Calculated properties

Formula & Space group & System & Theory & Result \\
\hline
ordered Pb$_2$SnS$_{1.5}$Se$_{1.5}$ & Cm & biaxially strained by -1.5% in the (100) plane, cell otherwise fixed & HSE06 & calculated min. direct gap 0.525 eV; energy relative to the unstrained structure 3.408 meV atom⁻¹; mean in-plane stress (negative in compression) -1.297 GPa \\
C$_5$FeO$_5$ & C2/c & under 3 GPa pressure & rVV10 & calculated min. direct gap 3.274 eV \\
BaSn3S4 & Cmmm & - & HSE06 & calculated min. direct gap 0.373 eV \\
Sr2Te3 & P-1 & on the lattice of Sr2Se3 & r2SCAN & calculated min. direct gap 0.612 eV \\
Fe$_2$Ca$_2$NaN$_3$ & Cc & - & HSE06 & calculated min. direct gap 1.869 eV; highest spin moment of any atom 3.025 μ_B \\
K$_2$SiH$_6$ & Fm-3m & - & r2SCAN & calculated min. direct gap 2.974 eV \\
Bi$_2$NiRuTi$_2$ & I-42d & - & PBE0-1/3 & calculated min. direct gap 1.808 eV \\
CsRbLa2O4 & P-6m2 & - & DD-RSH-CAM & calculated min. direct gap 5.706 eV; optical transition energy (median) 11.49 eV \\